DFT results

| compound | symmetry | theory | result |
|---|---|---|---|
| ReTe₂Cl₁₂ | P1̄ | LDA | net magnetization 0.20 Bohr magnetons per atom |
| MgLu₂S₃ | P3̄m1 | HSE03 | theoretical electronic band gap 0.00 eV |